Calculations on Ni2V2Ba2As3P in C2, No. 5 with PET-OMat-S (machine-learned potential) yield a bulk modulus of 60 GPa.
Calculations on an As atom occupying a P lattice site (site 1 of 2) in P2WO8 in C2/m, No. 12 (dopant: As, 25%) with GLLB-SC yield a calculated max. energy gap near EF of 4.353 eV and a calculated HOMO-LUMO energy gap ΔEHL of 4.353 eV.